Computed values

compound  space group  case  theory  remark  result
ZnInGaO4  R3m  Na on In's site, ordered model, charge -2, no free-carrier scattering, 1e20 defects/cm³  r2SCAN + T-matrix and Boltzmann transport  this method missed its lab check on dopants that give free carriers; the defect's scattering is probably a little low; the change in the bonds probably reaches beyond the atoms calculated; the real, disordered material conducts heat much less well  avg. phonon-defect scattering rate (ΔIFC only, f = 2 THz) 56 ns⁻¹
wurtzite AlN  P63mc  Ir on Al's site, charge -1, 3 unpaired electrons, no free-carrier scattering, 1e20 defects/cm³  r2SCAN + T-matrix and Boltzmann transport  this method missed its lab check on dopants that give free carriers; the defect's scattering is probably a little low; leaves out scattering by the defect's spin or reorientation  avg. phonon-defect scattering rate (ΔIFC only, f = 2 THz) 0.58 ns⁻¹; avg. phonon-defect scattering rate (ΔIFC only, f = 3 THz) 4.6 ns⁻¹; avg. phonon-defect scattering rate (ΔIFC only, f = 4 THz) 110 ns⁻¹; avg. phonon-defect scattering rate (ΔIFC only, f = 6 THz) 100 ns⁻¹; avg. phonon-defect scattering rate (ΔIFC only, f = 8 THz) 120 ns⁻¹; avg. phonon-defect scattering rate (ΔIFC only, f = 12 THz) 110 ns⁻¹
monoclinic Ga$_2$O$_3$  -  Ba-for-Ga substitution, tetrahedral Ga site, charge -1, no free-carrier scattering, 1e20 defects/cm³  r2SCAN + T-matrix and Boltzmann transport  this method missed its lab check on dopants that give free carriers; the defect's scattering is probably a little low  avg. phonon-defect scattering rate (ΔIFC only, f = 1.5 THz) 25 ns⁻¹; avg. phonon-defect scattering rate (ΔIFC only, f = 2 THz) 230 ns⁻¹; avg. phonon-defect scattering rate (ΔIFC only, f = 3 THz) 170 ns⁻¹; avg. phonon-defect scattering rate (ΔIFC only, f = 4 THz) 150 ns⁻¹; avg. phonon-defect scattering rate (ΔIFC only, f = 6 THz) 120 ns⁻¹
4H-SiC  P63mc  Cd on C's site, 4H polytype, hexagonal (h) C site, neutral, 2 unpaired electrons, 1e20 defects/cm³  r2SCAN + T-matrix and Boltzmann transport  this method missed its lab check; leaves out scattering by the defect's spin or reorientation  avg. phonon-defect scattering rate (ΔIFC only, f = 2 THz) 0.73 ns⁻¹; avg. phonon-defect scattering rate (ΔIFC only, f = 3 THz) 4.4 ns⁻¹; avg. phonon-defect scattering rate (ΔIFC only, f = 4 THz) 22 ns⁻¹; avg. phonon-defect scattering rate (ΔIFC only, f = 6 THz) 290 ns⁻¹; avg. phonon-defect scattering rate (ΔIFC only, f = 8 THz) 200 ns⁻¹; avg. phonon-defect scattering rate (ΔIFC only, f = 12 THz) 150 ns⁻¹